DFT results

C$_{14}$H$_{14}$Cl$_{2}$CuN$_{2}$ (space group P$\bar{1}$) was studied in r²SCAN+rVV10 shifted to the HSE06 gap, where its long-wavelength refractive index equals 1.89, its high-frequency relative permittivity equals 3.56, its refractive index at 589 nm equals 2.01, its long-wavelength Δn equals 0.544, its optical anisotropy Δn (589 nm) equals 0.727 and its optical absorption edge at 1 μm⁻¹ (direct transitions only) equals 2.45 eV.